[r²SCAN] cubic W2CrFe [No. 225], on the lattice of Ta2CrFe (remark: without LO-TO splitting): highest zone-center phonon frequency = 265 cm-1
[optPBE-vdW] rhombohedral ThNF (thorium nitride fluoride) [No. 166], +2.25% biaxial strain in the (0001) plane (remark: without LO-TO splitting): highest zone-center phonon frequency = 554 cm-1
[vdW-DF2] cubic CSe2 (carbon diselenide) [No. 205] (remark: without LO-TO splitting): highest zone-center phonon frequency = 1207 cm-1
[r²SCAN] tetragonal Zn5Se4Te [No. 119], +2% biaxial strain in the (100) plane (remark: without LO-TO splitting): highest zone-center phonon frequency = 229 cm-1
[PBE0] tetragonal Ag2Cu2TiSe4 [No. 121] (remark: without LO-TO splitting): highest zone-center phonon frequency = 331 cm-1
[r²SCAN] tetragonal BeCdO2 [No. 122], at 12 GPa (remark: without LO-TO splitting): highest zone-center phonon frequency = 794 cm-1
[GGA-PBEsol] trigonal ScGaN2 [No. 156], -4.5% uniaxial strain along [1-100] (remark: without LO-TO splitting): highest zone-center phonon frequency = 632 cm-1
[SevenNet-l3i5 (machine-learned potential)] HfMoSi2C4 [P3m1], -1% biaxial strain in the (0001) plane (remark: without LO-TO splitting): highest zone-center phonon frequency = 820 cm-1